Relaxed structures from a DFT study of an O vacancy near the interface of amorphous La2O3 on amorphous HfO2

They can include metastable forms and reference structures, such as a clean host or a free molecule. Learned potentials proposed many of the starting structures, and made any amorphous part.

A periodic cell (Hf40La36O133, charge -1, net moment 1 μB), relaxed in r2SCAN:
209
Lattice="11 0 0 0 11 0 0 0 24.8596" pbc="T T T"
La 2.006 9.138 0.081
La 1.277 4.691 0.302
O 4.3 6.2 0.303
O 8.283 2.144 0.39
Hf 9.689 7.156 0.372
O 0.65 7.326 0.86
La 7.605 10.521 0.904
O 0.728 10.808 0.872
La 4.371 1.952 1.085
La 7.633 4.367 1.437
O 0.306 3.048 1.508
O 8.985 8.587 1.519
O 5.936 8.503 1.608
O 9.497 5.713 1.812
O 2.905 8.572 2.079
O 6.021 0.579 2.261
O 3.673 3.812 2.358
La 4.035 6.017 2.826
La 0.787 0.788 2.965
O 6.376 5.683 3.036
O 3.267 0.828 3.153
La 4.591 9.776 3.226
La 0.765 7.973 3.29
O 9.534 0.18 3.45
La 7.72 7.681 3.394
O 8.18 3.471 3.53
La 10.614 4.281 3.678
O 1.581 5.903 3.799
La 7.588 1.235 3.993
O 0.989 2.584 4.543
La 3.466 2.777 4.531
O 9.739 7.855 4.497
O 6.647 9.403 4.517
O 1.108 10.01 4.48
O 4.288 4.946 5.036
O 3.898 8.22 5.023
O 5.784 2.257 5.254
La 6.612 4.508 5.254
La 9.88 10.073 5.684
O 7.335 6.647 5.808
O 10.016 4.365 5.877
O 8.483 0.921 6.2
La 2.667 10.458 6.226
La 2.613 6.407 6.307
O 0.684 7.666 6.542
La 5.716 8.24 6.545
La 9.615 6.563 6.627
O 2.839 1.931 6.745
La 0.49 2.622 6.905
O 5.08 10.467 7.128
O 0.579 10.878 7.191
La 6.572 1.236 7.409
O 1.669 4.556 7.643
O 9.091 8.829 7.665
O 6.457 3.542 7.943
O 4.329 5.856 7.886
O 3.061 8.726 7.864
La 3.909 3.512 8.256
La 0.655 8.855 8.549
O 9.605 6.019 8.952
O 5.916 8.133 9.11
O 0.468 2.403 9.332
La 4.364 9.995 9.389
O 7.406 0.245 9.542
O 4.473 1.396 9.555
La 7.684 4.829 9.555
La 8.055 8.928 9.704
La 0.575 4.96 9.906
La 3.976 6.647 9.969
O 1.697 7.106 10.02
O 2.086 10.35 10.026
La 9.697 0.992 10.194
O 2.882 4.075 10.359
O 10.237 9.618 10.418
O 9.021 3.327 10.548
La 2.127 1.472 10.7
O 5.868 4.12 11.124
La 6.151 1.801 11.301
O 3.916 8.608 11.568
O 7.838 5.962 11.731
La 1.306 8.87 11.783
O 8.363 1.169 12.161
O 0.09 1.357 12.216
O 4.414 5.918 12.341
O 7.63 9.546 12.34
O 3.857 1.663 12.364
O 0.918 4.645 12.411
O 10.793 7.097 12.352
La 3.15 3.94 12.766
Hf 6.361 5.169 12.824
La 9.606 3.242 12.881
La 8.676 7.68 13.094
O 2.035 10.732 13.227
O 7.191 3.322 13.343
Hf 4.232 7.72 13.33
O 6.025 0.781 13.611
O 2.226 7.486 13.578
O 6.231 7.208 13.669
Hf 8.036 10.966 13.654
Hf 0.732 6.164 13.816
Hf 3.865 0.392 14
Hf 0.408 0.587 14.141
O 9.882 9.887 14.122
O 4.414 9.46 14.418
O 5.215 4.389 14.47
O 9.586 1.53 14.564
O 1.34 2.285 14.623
O 10.579 4.567 14.722
O 7.901 5.841 14.815
O 2.381 5.029 14.871
Hf 6.286 2.47 14.96
O 10.319 7.245 15.02
O 4.19 2.012 15.073
O 7.655 8.987 15.417
O 4.451 7.072 15.47
O 7.493 0.79 15.681
Hf 6.56 7.132 15.742
O 2.714 10.884 15.903
Hf 1.12 3.713 15.97
O 8.061 3.351 16.073
Hf 4.119 4.891 16.116
Hf 9.715 8.915 16.069
O 10.986 0.027 16.205
Hf 9.374 5.439 16.159
Hf 3.952 9.113 16.408
O 5.124 0.037 16.491
Hf 9.287 1.447 16.697
O 5.446 3.036 16.87
O 2.901 3.434 16.873
O 0.39 5.666 16.885
O 8.67 7.202 17.035
Hf 6.83 10.265 17.051
Hf 3.769 1.533 17.184
O 10.68 2.919 17.165
O 5.925 5.584 17.18
O 2.232 8.385 17.181
O 5.763 8.469 17.187
O 8.829 10.423 17.436
O 3.327 6.039 17.609
Hf 1.444 10.349 17.56
O 10.85 8.916 17.741
Hf 7.097 3.672 17.878
O 1.849 1.381 18.047
O 8.754 4.891 18.067
O 7.88 1.817 18.201
Hf 1.416 6.615 18.293
O 3.488 10.334 18.262
Hf 4.816 6.263 18.949
O 1.42 4.519 19.013
O 6.284 10.295 19.005
O 10.107 1.058 19.08
O 4.64 1.684 19.136
Hf 0.59 2.643 19.177
Hf 8.881 6.491 19.257
O 8.474 8.483 19.272
Hf 9.837 10.008 19.329
O 6.814 6.52 19.589
O 0.911 10.308 19.57
O 10.861 6.936 19.657
O 4.457 4.539 19.797
O 7.056 3.425 19.874
O 4.721 8.052 19.916
Hf 4.497 10.786 19.936
O 2.732 6.644 20.044
Hf 6.665 8.568 20.187
O 9.971 3.296 20.33
Hf 8.452 1.869 20.36
O 1.752 2.614 20.835
Hf 5.275 2.851 20.809
Hf 2.467 4.688 20.824
O 8.514 10.774 20.807
O 3.134 9.716 21.148
O 10.331 9.096 21.235
O 9.078 5.826 21.304
O 5.732 9.91 21.419
Hf 1.202 9.952 21.487
O 6.727 1.67 21.642
O 0.704 5.227 21.568
O 4.163 1.063 21.664
Hf 3.63 7.717 21.741
O 7.592 7.892 21.843
O 3.747 3.516 22.038
Hf 10.816 7.028 21.96
Hf 10.102 4.065 22.3
O 6.149 4.248 22.263
O 9.088 2.227 22.42
O 1.541 8.125 22.419
O 3.155 5.906 22.515
Hf 8.575 9.555 22.542
O 1.074 0.456 22.688
Hf 7.332 5.948 22.665
Hf 2.508 2.014 22.817
Hf 5.011 10.687 23.136
O 0.641 3.137 23.36
O 9.793 8.163 23.421
Hf 7.264 2.543 23.514
O 8.397 4.381 23.536
Hf 4.603 4.833 23.604
O 4.143 8.764 23.607
O 10.587 5.764 23.68
O 6.698 9.423 23.843
O 9.044 10.78 23.942
O 3.371 0.524 24.123
O 6.059 0.973 24.21
O 3.06 3.323 24.38
O 7.574 6.754 24.547
La 10.495 1.434 24.574
Hf 5.674 7.68 24.64
O 5.87 3.598 24.791

A periodic cell (Hf40La36O133, charge -2), relaxed in r2SCAN:
209
Lattice="11 0 0 0 11 0 0 0 24.8596" pbc="T T T"
La 2.115 9.196 0.138
La 1.315 4.679 0.305
O 4.295 6.177 0.295
O 8.298 2.084 0.381
Hf 9.754 7.156 0.357
O 0.667 7.378 0.902
La 7.643 10.527 0.869
O 0.726 10.833 0.899
La 4.41 1.948 1.068
La 7.687 4.371 1.426
O 0.316 3.04 1.509
O 9.004 8.592 1.483
O 5.952 8.48 1.637
O 9.541 5.726 1.816
O 6.057 0.564 2.249
O 2.981 8.458 2.185
O 3.69 3.8 2.351
La 4.059 6.016 2.817
La 0.794 0.807 2.964
O 6.41 5.667 3.039
O 3.293 0.819 3.114
La 4.631 9.763 3.246
La 0.804 7.972 3.297
La 7.755 7.673 3.357
O 9.556 0.166 3.471
O 8.222 3.464 3.527
La 10.65 4.29 3.679
O 1.612 5.895 3.831
La 7.616 1.23 3.982
O 1.022 2.597 4.549
La 3.494 2.764 4.518
O 9.757 7.85 4.497
O 6.68 9.381 4.524
O 1.137 10.019 4.482
O 4.312 4.935 5.036
O 3.923 8.246 5.093
O 5.81 2.244 5.243
La 6.639 4.503 5.239
La 9.901 10.065 5.683
O 7.362 6.625 5.819
O 10.041 4.361 5.879
O 8.499 0.912 6.197
La 2.689 10.43 6.235
La 2.637 6.397 6.302
O 0.712 7.676 6.542
La 9.64 6.56 6.622
La 5.764 8.237 6.558
O 2.866 1.928 6.742
La 0.52 2.616 6.906
O 5.096 10.462 7.138
O 0.598 10.87 7.197
La 6.591 1.23 7.405
O 1.688 4.553 7.648
O 9.091 8.82 7.667
O 6.473 3.53 7.95
O 4.351 5.852 7.889
O 3.07 8.723 7.908
La 3.927 3.507 8.264
La 0.668 8.851 8.559
O 9.625 6.013 8.946
O 5.929 8.14 9.118
O 0.48 2.399 9.336
La 4.376 10.002 9.402
O 7.425 0.251 9.546
O 4.485 1.4 9.56
La 7.701 4.828 9.553
La 8.065 8.925 9.715
La 0.579 4.952 9.914
La 3.974 6.66 9.961
O 1.694 7.105 10.031
O 2.088 10.357 10.039
La 9.708 0.995 10.214
O 2.891 4.075 10.362
O 10.246 9.618 10.422
O 9.05 3.344 10.564
La 2.131 1.471 10.72
O 5.888 4.118 11.12
La 6.169 1.804 11.306
O 3.918 8.617 11.564
O 7.82 6.01 11.695
La 1.307 8.88 11.796
O 8.373 1.175 12.173
O 0.101 1.349 12.233
O 4.425 5.924 12.325
O 7.646 9.56 12.335
O 3.872 1.668 12.361
O 0.921 4.644 12.411
O 10.796 7.099 12.355
La 3.161 3.946 12.766
Hf 6.376 5.182 12.814
La 9.635 3.228 12.91
La 8.683 7.693 13.093
O 2.044 10.75 13.226
O 7.211 3.336 13.341
Hf 4.239 7.721 13.325
O 6.036 0.79 13.61
O 2.23 7.49 13.575
O 6.238 7.219 13.658
Hf 8.052 10.969 13.673
Hf 0.735 6.163 13.82
Hf 3.876 0.398 13.997
O 9.893 9.88 14.125
Hf 0.424 0.586 14.185
O 5.211 4.389 14.437
O 4.415 9.467 14.404
O 9.587 1.506 14.582
O 1.308 2.305 14.649
O 10.572 4.582 14.725
O 7.902 5.842 14.79
O 2.378 5.032 14.851
Hf 6.293 2.483 14.953
O 10.321 7.256 15.023
O 4.186 2.02 15.06
O 4.454 7.092 15.446
O 7.644 9.022 15.386
O 7.485 0.799 15.688
Hf 6.57 7.145 15.735
O 2.697 10.888 15.899
Hf 1.116 3.745 16.006
O 8.05 3.352 16.077
Hf 4.121 4.897 16.094
Hf 9.711 8.922 16.081
Hf 9.371 5.477 16.16
O 10.976 10.992 16.227
Hf 3.94 9.121 16.39
O 5.099 0.036 16.47
Hf 9.268 1.455 16.744
O 5.439 3.04 16.851
O 2.915 3.436 16.852
O 0.394 5.684 16.861
O 8.612 7.234 16.989
Hf 6.812 10.274 17.034
O 5.91 5.588 17.139
Hf 3.766 1.541 17.172
O 10.663 2.928 17.156
O 2.219 8.401 17.154
O 5.749 8.475 17.181
O 8.806 10.39 17.443
O 3.296 6.054 17.536
Hf 1.437 10.344 17.594
O 10.854 8.882 17.772
Hf 7.072 3.696 17.869
O 1.853 1.388 18.014
O 8.734 4.913 18.052
O 7.816 1.818 18.197
Hf 1.375 6.68 18.282
O 3.475 10.334 18.284
Hf 4.75 6.269 18.923
O 10.052 1.077 18.965
O 1.417 4.451 18.96
O 6.257 10.298 18.977
O 4.652 1.694 19.133
Hf 0.592 2.613 19.163
Hf 8.826 6.446 19.334
O 8.452 8.456 19.325
Hf 9.803 10.013 19.329
O 6.722 6.527 19.544
O 10.787 6.818 19.574
O 0.849 10.416 19.595
O 4.486 4.504 19.734
O 7.091 3.471 19.869
O 2.776 6.503 19.909
O 4.632 8.064 19.959
Hf 4.491 10.815 19.959
Hf 6.59 8.557 20.138
O 10.005 3.281 20.337
Hf 8.469 1.895 20.352
O 1.786 2.576 20.81
Hf 5.313 2.873 20.798
Hf 2.476 4.614 20.764
O 8.557 10.813 20.801
O 10.298 9.057 21.227
O 9.079 5.822 21.329
O 3.152 9.844 21.288
O 5.819 9.993 21.39
O 0.736 5.223 21.507
Hf 1.151 9.923 21.503
O 6.772 1.715 21.625
Hf 3.179 7.754 21.56
O 4.219 1.111 21.672
O 7.373 7.84 21.84
Hf 10.949 7.08 21.908
O 3.782 3.533 22.017
Hf 10.156 4.091 22.316
O 6.205 4.298 22.285
O 9.115 2.25 22.422
O 3.189 5.923 22.444
Hf 8.499 9.496 22.509
O 1.099 0.483 22.71
Hf 2.545 1.985 22.805
Hf 7.43 5.952 22.782
O 1.411 8.314 22.903
Hf 5.01 10.636 23.117
O 0.687 3.142 23.348
O 9.578 7.982 23.323
Hf 7.295 2.537 23.512
O 8.48 4.364 23.61
Hf 4.604 4.832 23.572
O 10.711 5.748 23.697
O 4.192 8.774 23.655
O 6.721 9.399 23.853
O 9.093 10.705 23.871
O 3.395 0.527 24.132
O 6.081 0.959 24.169
O 3.102 3.318 24.365
La 10.527 1.405 24.521
O 7.537 6.657 24.685
Hf 5.643 7.681 24.657
O 5.904 3.633 24.768

A periodic cell (Hf40La36O133, charge +2), relaxed in HSE06:
209
Lattice="11 0 0 0 11 0 0 0 24.8596" pbc="T T T"
La 2.022 9.11 0.11
O 8.354 2.235 0.401
O 4.388 6.181 0.428
Hf 9.618 7.088 0.432
La 1.043 4.696 0.467
O 0.579 7.333 0.723
O 0.743 10.748 0.853
La 7.648 10.434 0.959
La 4.477 1.849 1.125
O 0.326 2.893 1.529
La 7.427 4.38 1.605
O 8.952 8.52 1.573
O 5.935 8.575 1.601
O 9.523 5.536 1.711
O 2.899 8.519 2.063
O 6.088 0.506 2.271
O 4.447 3.666 2.447
La 4.045 5.952 2.942
La 0.819 0.691 2.968
O 3.318 0.797 3.039
O 1.542 5.6 3.044
O 6.404 5.777 3.152
La 4.583 9.715 3.244
La 0.819 7.838 3.28
O 9.541 0.164 3.45
La 7.733 7.689 3.518
O 8.117 3.483 3.602
La 10.591 4.11 3.655
La 7.594 1.216 4.035
O 1.185 9.891 4.429
O 1.069 2.485 4.509
La 3.554 2.676 4.531
O 9.822 7.774 4.465
O 6.609 9.376 4.546
O 3.962 7.988 4.904
O 4.184 4.881 5.092
O 5.808 2.227 5.306
La 6.543 4.497 5.359
La 9.926 10.032 5.669
O 10.214 4.338 5.857
O 7.367 6.625 5.851
O 8.463 0.803 6.178
La 2.681 10.424 6.231
La 2.725 6.393 6.512
O 0.742 7.53 6.528
La 9.665 6.492 6.628
La 5.723 8.224 6.552
O 2.911 1.872 6.727
La 0.607 2.606 6.894
O 5.087 10.429 7.11
O 0.634 10.806 7.126
La 6.594 1.197 7.419
O 9.214 8.78 7.647
O 1.785 4.487 7.697
O 3.118 8.633 7.771
O 6.526 3.517 7.917
O 4.429 5.78 7.969
La 3.952 3.449 8.309
La 0.665 8.806 8.521
O 9.651 5.92 8.913
O 5.952 8.148 9.089
O 0.499 2.331 9.292
La 4.388 9.951 9.362
O 7.458 0.234 9.507
O 4.508 1.339 9.558
La 7.733 4.802 9.563
La 8.097 8.969 9.655
La 0.602 4.886 9.894
La 4.021 6.615 10.018
O 1.744 7.056 9.977
O 2.133 10.283 9.963
La 9.708 1.01 10.192
O 2.876 3.949 10.397
O 10.283 9.633 10.353
O 9.12 3.356 10.553
La 2.133 1.404 10.68
O 5.878 4.108 11.098
La 6.118 1.793 11.299
O 3.938 8.575 11.551
La 1.332 8.841 11.731
O 7.845 5.925 11.76
O 8.338 1.191 12.128
O 0.086 1.369 12.198
O 4.395 5.889 12.343
O 7.658 9.537 12.306
O 3.835 1.644 12.351
O 0.911 4.674 12.399
O 10.777 7.15 12.353
La 3.113 3.908 12.763
Hf 6.34 5.145 12.807
La 9.583 3.256 12.86
La 8.655 7.671 13.091
O 2.017 10.715 13.204
O 7.167 3.316 13.333
Hf 4.224 7.707 13.32
O 2.222 7.487 13.542
O 6.004 0.77 13.586
Hf 8.018 10.974 13.603
O 6.214 7.195 13.67
Hf 0.726 6.187 13.78
Hf 3.847 0.373 13.974
Hf 0.387 0.586 14.096
O 9.844 9.906 14.12
O 4.377 9.441 14.418
O 9.565 1.536 14.527
O 5.195 4.378 14.479
O 1.32 2.28 14.607
O 10.571 4.591 14.714
Hf 6.26 2.466 14.941
O 2.36 5.037 14.867
O 7.884 5.864 14.851
O 4.161 2.001 15.046
O 10.31 7.269 15.028
O 7.632 8.98 15.437
O 4.427 7.058 15.471
O 7.464 0.778 15.657
Hf 6.525 7.13 15.732
Hf 1.091 3.716 15.931
O 2.687 10.891 15.911
O 8.037 3.293 16.038
Hf 4.083 4.909 16.095
Hf 9.409 5.532 16.128
Hf 9.707 8.977 16.055
O 10.96 0.037 16.181
Hf 3.914 9.094 16.402
O 5.083 0.015 16.469
Hf 9.263 1.475 16.622
O 5.438 3.001 16.868
O 2.867 3.442 16.861
O 0.394 5.657 16.916
Hf 6.807 10.269 16.993
Hf 3.728 1.535 17.102
O 8.717 7.262 17.051
O 2.17 8.369 17.146
O 10.714 2.881 17.196
O 5.898 5.562 17.167
O 5.73 8.453 17.211
O 8.8 10.503 17.444
Hf 1.421 10.35 17.553
O 3.339 6.056 17.653
O 10.809 8.999 17.749
Hf 7.108 3.694 17.819
O 8.743 4.926 17.998
O 1.854 1.364 18.094
O 7.965 1.894 18.237
Hf 1.431 6.62 18.297
O 3.452 10.236 18.258
Hf 4.855 6.242 18.948
O 6.196 10.348 18.942
O 4.559 1.65 19.088
O 1.417 4.552 19.085
Hf 8.877 6.57 19.139
Hf 0.598 2.654 19.171
O 8.487 8.555 19.249
O 10.145 1.089 19.254
Hf 9.83 10.064 19.336
O 6.841 6.607 19.436
O 0.91 10.285 19.59
O 10.877 7.026 19.668
O 6.925 3.466 19.835
O 4.422 4.574 19.865
Hf 4.41 10.77 19.915
Hf 6.647 8.654 20.047
O 2.643 6.681 20.113
O 4.765 7.896 20.134
Hf 8.432 1.918 20.34
O 9.94 3.357 20.317
Hf 5.173 2.762 20.647
O 8.411 10.816 20.776
O 1.819 2.699 20.884
Hf 2.455 4.718 20.873
O 9.093 5.986 21.186
O 3.103 9.677 21.167
O 10.284 9.184 21.334
O 5.723 9.995 21.365
Hf 1.172 10.004 21.506
O 4.106 1.057 21.618
O 6.678 1.832 21.648
O 0.678 5.256 21.662
O 7.432 8.014 21.724
Hf 10.768 7.029 21.84
Hf 3.495 7.709 21.777
O 3.954 3.553 22.115
Hf 10.077 4 22.268
O 1.484 8.155 22.427
O 9.181 2.113 22.454
Hf 8.476 9.611 22.491
O 3.101 5.91 22.589
O 1.13 0.521 22.692
Hf 7.765 6.273 22.795
Hf 2.528 2.074 22.853
O 8.011 4.284 22.851
O 5.722 6.298 22.917
Hf 4.993 10.672 23.105
O 9.372 7.868 23.287
O 0.634 3.141 23.393
Hf 7.362 2.414 23.549
O 4.162 8.715 23.586
O 10.172 5.612 23.668
Hf 4.438 4.822 23.794
O 6.697 9.344 23.852
O 9.064 10.69 23.966
O 3.409 0.577 24.091
O 6.122 0.87 24.206
O 3.03 3.429 24.477
O 5.937 3.631 24.467
La 10.545 1.376 24.569
Hf 5.699 7.696 24.723
O 7.496 6.599 24.817

A periodic cell (Hf40La36O133, charge +2), relaxed in HSE06:
209
Lattice="11 0 0 0 11 0 0 0 24.8596" pbc="T T T"
Hf 4.913 7.848 0.165
O 8.249 2.277 0.365
O 3.768 6.024 0.371
Hf 9.878 7.161 0.43
La 1.367 4.738 0.629
O 0.526 10.923 0.827
La 7.635 10.489 0.882
La 4.429 1.823 1.131
O 0.596 7.69 1.13
O 3.434 8.895 1.214
O 8.541 8.34 1.271
O 0.335 2.919 1.574
La 7.605 4.264 1.598
O 9.517 5.599 1.648
O 5.679 7.797 1.982
O 6.049 0.364 2.283
O 4.216 3.553 2.52
La 0.777 0.706 2.967
O 1.565 5.479 2.967
La 4.187 5.834 2.984
O 3.271 0.717 3.134
La 4.544 9.612 3.181
O 6.528 5.491 3.298
La 7.694 7.546 3.449
O 9.501 0.035 3.451
O 8.259 3.296 3.576
La 0.988 7.744 3.614
La 10.63 4.085 3.662
La 7.579 1.123 4.028
O 9.828 7.71 4.42
O 1.195 9.919 4.422
O 3.453 7.756 4.477
O 1.058 2.452 4.563
La 3.561 2.617 4.57
O 6.436 9.12 4.564
O 4.276 4.813 5.185
O 5.836 2.147 5.33
La 6.645 4.382 5.42
La 9.937 9.982 5.65
O 10.184 4.304 5.886
O 7.366 6.553 5.958
O 8.451 0.705 6.163
La 2.696 10.459 6.215
O 0.772 7.493 6.395
La 2.752 6.313 6.515
La 9.674 6.463 6.632
La 5.738 8.1 6.649
O 2.917 1.825 6.799
La 0.605 2.584 6.923
O 5.137 10.347 7.122
O 0.657 10.771 7.111
La 6.62 1.127 7.445
O 1.802 4.464 7.689
O 3.172 8.572 7.668
O 9.27 8.741 7.654
O 6.554 3.444 7.976
O 4.478 5.769 7.996
La 3.991 3.419 8.324
La 0.702 8.772 8.486
O 9.69 5.919 8.92
O 6.022 8.127 9.057
O 0.542 2.308 9.318
La 4.417 9.909 9.359
O 7.516 0.202 9.519
O 4.538 1.291 9.575
La 7.765 4.801 9.579
La 8.163 8.948 9.674
La 0.605 4.857 9.921
O 2.172 10.247 9.919
O 1.756 7.045 9.951
La 4.013 6.551 10.053
La 9.737 1.012 10.228
O 10.347 9.627 10.328
O 2.916 3.976 10.4
O 9.2 3.391 10.561
La 2.171 1.363 10.694
O 5.91 4.117 11.106
La 6.142 1.798 11.315
O 3.963 8.547 11.535
La 1.356 8.838 11.729
O 7.866 5.952 11.754
O 8.357 1.222 12.142
O 0.106 1.369 12.21
O 3.866 1.667 12.349
O 7.716 9.568 12.32
O 0.935 4.694 12.41
O 4.412 5.89 12.367
O 10.804 7.167 12.367
La 3.123 3.908 12.793
Hf 6.366 5.165 12.812
La 9.623 3.27 12.889
La 8.679 7.688 13.108
O 2.045 10.75 13.165
O 7.202 3.345 13.35
Hf 4.248 7.717 13.33
Hf 8.059 0.008 13.633
O 6.034 0.799 13.593
O 2.243 7.511 13.559
O 6.245 7.217 13.668
Hf 0.741 6.205 13.808
Hf 3.872 0.405 13.982
Hf 0.421 0.605 14.118
O 9.881 9.92 14.138
O 4.408 9.469 14.403
O 9.589 1.548 14.545
O 5.236 4.42 14.485
O 1.342 2.316 14.592
O 10.579 4.614 14.714
Hf 6.283 2.499 14.95
O 2.39 5.062 14.864
O 7.908 5.897 14.891
O 4.19 2.039 15.047
O 10.311 7.284 15.037
O 4.468 7.093 15.473
O 7.654 9.005 15.452
O 7.488 0.816 15.67
Hf 6.559 7.18 15.741
Hf 1.122 3.739 15.945
O 2.7 10.92 15.853
O 8.06 3.354 16.077
Hf 4.116 4.946 16.098
Hf 9.729 8.972 16.061
O 10.971 0.077 16.198
Hf 9.412 5.498 16.177
Hf 3.948 9.169 16.392
O 5.115 0.068 16.455
Hf 9.258 1.532 16.677
O 5.433 3.107 16.841
O 2.907 3.501 16.852
O 0.423 5.701 16.855
Hf 6.812 10.309 17.036
Hf 3.763 1.601 17.143
O 10.654 3.007 17.145
O 8.731 7.266 17.109
O 2.235 8.457 17.186
O 5.743 8.512 17.204
O 5.95 5.662 17.277
O 8.812 10.482 17.418
Hf 1.446 10.437 17.514
O 3.352 6.104 17.62
O 10.855 8.991 17.751
Hf 7.083 3.712 17.859
O 1.832 1.483 17.979
O 8.716 4.958 18.07
O 7.827 1.864 18.213
Hf 1.414 6.697 18.242
O 3.487 10.46 18.225
Hf 4.821 6.3 18.944
O 10.037 1.209 19.044
O 1.422 4.573 19.008
O 6.261 10.343 19.013
O 4.636 1.795 19.106
Hf 0.572 2.718 19.156
Hf 8.902 6.591 19.214
Hf 9.788 10.148 19.235
O 8.443 8.564 19.339
O 0.819 10.543 19.49
O 10.853 6.952 19.618
O 4.431 4.604 19.799
O 7.029 3.538 19.869
Hf 4.494 10.934 19.916
O 6.871 6.533 20.012
O 2.659 6.733 19.973
O 4.819 8.004 20.056
Hf 8.436 2.014 20.35
Hf 6.678 8.736 20.279
O 9.981 3.416 20.383
O 1.731 2.682 20.826
Hf 5.226 2.911 20.815
Hf 2.478 4.743 20.776
O 8.539 10.877 20.776
O 3.054 9.819 20.895
O 10.373 9.15 21.14
O 9.135 6.028 21.337
Hf 1.182 10.113 21.347
O 5.676 10.047 21.465
O 4.105 1.153 21.644
O 6.725 1.791 21.606
O 0.785 5.32 21.637
Hf 3.437 7.866 21.607
Hf 10.845 7.077 21.943
O 3.679 3.582 22.089
O 7.481 8.154 22.069
O 6.035 4.306 22.232
O 3.523 6.029 22.319
Hf 7.221 5.951 22.265
O 1.511 8.257 22.254
Hf 10.143 4.169 22.359
Hf 8.814 9.617 22.422
O 9.054 2.399 22.469
O 1.016 0.475 22.698
Hf 2.444 2.095 22.839
Hf 4.926 10.718 23.212
O 0.635 3.183 23.392
O 8.311 4.675 23.396
O 3.874 8.794 23.365
Hf 7.215 2.655 23.498
O 9.943 8.261 23.459
Hf 4.496 4.787 23.742
O 10.68 5.87 23.744
O 5.959 6.479 23.752
O 8.852 10.876 23.834
O 3.278 0.575 24.1
O 6.031 1.088 24.142
O 3.08 3.347 24.461
O 6.037 9.478 24.455
La 10.407 1.565 24.581
La 1.747 9.395 24.698
O 5.889 3.696 24.793
